{"formula": "tetragonal (P42/nmc) ZrO2 with Lu on 12.5% of the cation sites and Nb on 12.5% of the cation sites", "case": "stress-free, one quasi-random Zr24Lu4Nb4O64 cell", "xc": "r²SCAN+rVV10", "remark": "this method missed its lab check", "total energy difference with respect to the polar Pca2_1 polymorph [meV per formula unit]": -7.9}
{"formula": "monoclinic (P21/c) ZrO2 with Al on 6.25% and Gd on 6.25% of cation sites and compensating vacancies on 3.12% of O sites", "case": "stress-free, one quasi-random Zr28Al2Gd2O62 cell", "xc": "HSE06 on r²SCAN+rVV10 geometries", "remark": "not checked against measurements; a more distorted form of the stress-free polar phase is lower", "total energy difference with respect to the polar Pca2_1 polymorph [meV per formula unit]": -56.2}
{"formula": "tetragonal (P42/nmc) phase of ZrO2 doped with Dy on 12.5% of cation sites, with 3.12% of the O sites vacant for charge compensation", "case": "stress-free, one quasi-random Zr28Dy4O62 cell", "xc": "PBEsol", "remark": "the same calculation in r2SCAN+rVV10 missed its lab check; a more distorted form of the stress-free polar phase is lower", "total energy difference with respect to the polar Pca2_1 polymorph [meV per formula unit]": -48.8}
{"formula": "tetragonal (P42/nmc) ZrO2 with La on 12.5% of the cation sites and compensating vacancies on 3.12% of the O sites, with the dopants filling adjacent cation planes in turn, normal to the polar phase's a axis", "case": "stress-free, Zr28La4O62 cell", "xc": "r²SCAN", "remark": "the same calculation in r2SCAN+rVV10 missed its lab check; a more distorted form of the stress-free polar phase is lower; the tetragonal cell is distorted, and is tetragonal only on average", "total energy difference with respect to the polar Pca2_1 polymorph [meV per formula unit]": -47.5}
{"formula": "monoclinic (P21/c) HfO2 with Gd on 6.25% and Si on 3.12% of cation sites and compensating vacancies on 1.56% of O sites", "case": "stress-free, one quasi-random Hf29Gd2SiO63 cell", "xc": "r²SCAN+rVV10", "remark": "not checked against measurements", "total energy difference with respect to the polar Pca2_1 polymorph [meV per formula unit]": -29.4}
{"formula": "vacancy-compensated Fe-doped Hf0.5Zr0.5O2 (monoclinic, P21/c) with 6.25% Fe on cation sites and 1.56% vacancies on O sites", "case": "stress-free, one quasi-random Hf15Zr15Fe2O63 cell", "xc": "r²SCAN+rVV10", "remark": "not checked against measurements", "total energy difference with respect to the polar Pca2_1 polymorph [meV per formula unit]": -41.4}
{"formula": "HfO2 in the tetragonal P42/nmc phase with 12.5% gadolinium and 12.5% tantalum substitution on the cation sublattice", "case": "stress-free, one quasi-random Hf24Gd4Ta4O64 cell", "xc": "HSE06 on r²SCAN+rVV10 geometries", "remark": "the same calculation in r2SCAN+rVV10 missed its lab check", "total energy difference with respect to the polar Pca2_1 polymorph [meV per formula unit]": 5.6}
{"formula": "tetragonal (P42/nmc) phase of HfO2 doped with Co on 9.38% of cation sites, with 4.69% of the O sites vacant for charge compensation", "case": "stress-free, one quasi-random Hf29Co3O61 cell", "xc": "LDA", "remark": "the same calculation in r2SCAN+rVV10 missed its lab check; the tetragonal cell is distorted, and is tetragonal only on average", "total energy difference with respect to the polar Pca2_1 polymorph [meV per formula unit]": -37.5}
{"formula": "non-polar orthorhombic (Pbcn) HfO2 with Ce on 12.5% of the cation sites, with the dopants filling adjacent cation planes in turn, normal to the polar phase's a axis", "case": "stress-free, Hf28Ce4O64 cell", "xc": "r²SCAN+rVV10", "remark": "not checked against measurements", "total energy difference with respect to the polar Pca2_1 polymorph [meV per formula unit]": 73.8}
{"formula": "antipolar orthorhombic (Pbca) ZrO2 with uncompensated vacancies on 4.69% of the O sites", "case": "stress-free, Zr32O61 cell", "xc": "LDA", "remark": "not checked against measurements", "total energy difference with respect to the polar Pca2_1 polymorph [meV per formula unit]": -17.8}
{"formula": "vacancy-compensated Ba-doped Hf0.5Zr0.5O2 (monoclinic, P21/c) with 6.25% Ba on cation sites and 3.12% vacancies on O sites", "case": "stress-free, one quasi-random Hf15Zr15Ba2O62 cell", "xc": "r²SCAN+rVV10", "remark": "not checked against measurements", "total energy difference with respect to the polar Pca2_1 polymorph [meV per formula unit]": -13.0}
{"formula": "Hf0.5Zr0.5O2 in the tetragonal P42/nmc phase with 12.5% gadolinium and 12.5% tantalum substitution on the cation sublattice", "case": "stress-free, one quasi-random Hf12Zr12Gd4Ta4O64 cell", "xc": "HSE06 on r²SCAN+rVV10 geometries", "remark": "the same calculation in r2SCAN+rVV10 missed its lab check", "total energy difference with respect to the polar Pca2_1 polymorph [meV per formula unit]": -6.8}
{"formula": "vacancy-compensated Sc-doped ZrO2 (monoclinic, P21/c) with 18.8% Sc on cation sites and 4.69% vacancies on O sites", "case": "stress-free, one quasi-random Zr26Sc6O61 cell", "xc": "PBEsol", "remark": "not checked against measurements; a more distorted form of the stress-free polar phase is lower", "total energy difference with respect to the polar Pca2_1 polymorph [meV per formula unit]": -65.7}
{"formula": "Nd-substituted Pbca HfO2 (antipolar orthorhombic), Nd/(all cations) = 18.8%, compensating O vacancy site fraction = 4.69%", "case": "stress-free, one quasi-random Hf26Nd6O61 cell", "xc": "PBEsol", "remark": "not checked against measurements; the polar phase is strongly distorted; the antipolar phase is strongly distorted", "total energy difference with respect to the polar Pca2_1 polymorph [meV per formula unit]": 1.6}
{"formula": "Pbca-phase Hf0.5Zr0.5O2:Nb (Nb on 12.5% of cation sites) with compensating cation vacancies on 3.12% of cation sites", "case": "stress-free, one quasi-random Zr14Hf13Nb4O64 cell", "xc": "r²SCAN+rVV10", "remark": "not checked against measurements", "total energy difference with respect to the polar Pca2_1 polymorph [meV per formula unit]": -11.9}
{"formula": "antipolar orthorhombic (Pbca) HfO2 with Ni on 3.12% of the cation sites and compensating vacancies on 1.56% of the O sites", "case": "stress-free, one quasi-random Hf31NiO63 cell", "xc": "r²SCAN+rVV10", "remark": "not checked against measurements", "total energy difference with respect to the polar Pca2_1 polymorph [meV per formula unit]": -11.8}
{"formula": "Lu-substituted Pbca ZrO2 (antipolar orthorhombic), Lu/(all cations) = 18.8%, compensating O vacancy site fraction = 4.69%", "case": "stress-free, one quasi-random Zr26Lu6O61 cell", "xc": "r²SCAN", "remark": "not checked against measurements; the polar phase is strongly distorted; a more distorted form of the stress-free antipolar phase is lower", "total energy difference with respect to the polar Pca2_1 polymorph [meV per formula unit]": -2.3}
{"formula": "monoclinic (P21/c) ZrO2 with La on 3.12% and Al on 3.12% of cation sites and compensating vacancies on 1.56% of O sites", "case": "stress-free, one quasi-random Zr30LaAlO63 cell", "xc": "LDA", "remark": "not checked against measurements", "total energy difference with respect to the polar Pca2_1 polymorph [meV per formula unit]": -22.3}
{"formula": "m-phase ZrO2 (P21/c) containing indium at 3.12% and tantalum at 3.12% of all cations", "case": "stress-free, one quasi-random Zr30InTaO64 cell", "xc": "HSE06 on r²SCAN+rVV10 geometries", "remark": "not checked against measurements", "total energy difference with respect to the polar Pca2_1 polymorph [meV per formula unit]": -59.2}
{"formula": "monoclinic (P21/c) Hf0.5Zr0.5O2 with Al on 6.25% of the cation sites, compensating vacancies on 1.56% of the O sites and uncompensated vacancies on 3.12% of the O sites", "case": "stress-free, one quasi-random Hf15Zr15Al2O61 cell", "xc": "PBEsol", "remark": "not checked against measurements", "total energy difference with respect to the polar Pca2_1 polymorph [meV per formula unit]": -24.2}
{"formula": "vacancy-compensated La-doped ZrO2 (monoclinic, P21/c) with 6.25% La on cation sites and 1.56% vacancies on O sites", "case": "stress-free, one quasi-random Zr30La2O63 cell", "xc": "r²SCAN+rVV10", "remark": "not checked against measurements", "total energy difference with respect to the polar Pca2_1 polymorph [meV per formula unit]": -9.7}
{"formula": "t-Hf0.5Zr0.5O2 (space group P42/nmc) co-doped with 3.12% Gd and 3.12% Sc on cation sites plus 1.56% compensating V_O per O site", "case": "stress-free, one quasi-random Hf15Zr15GdScO63 cell", "xc": "r²SCAN", "remark": "the same calculation in r2SCAN+rVV10 missed its lab check; the tetragonal cell has distorted in this method", "total energy difference with respect to the polar Pca2_1 polymorph [meV per formula unit]": 21.8}
{"formula": "monoclinic (P21/c) Hf0.5Zr0.5O2", "case": "stress-free, one quasi-random Hf16Zr16O64 cell", "xc": "HSE06 on r²SCAN+rVV10 geometries", "remark": "not checked against measurements", "total energy difference with respect to the polar Pca2_1 polymorph [meV per formula unit]": -65.6}
{"formula": "Lu-substituted Pbca HfO2 (antipolar orthorhombic), Lu/(all cations) = 12.5%, compensating O vacancy site fraction = 3.12%", "case": "stress-free, one quasi-random Hf28Lu4O62 cell", "xc": "LDA", "remark": "not checked against measurements", "total energy difference with respect to the polar Pca2_1 polymorph [meV per formula unit]": -3.7}